Computed values

At the r2SCAN+rVV10 level, V3B4(001) [Immm] on top of RbLuS2(10-14) [R-3m] (remark: this method failed a lab check: work of separation) shows a work of separation of 1.34 J/m².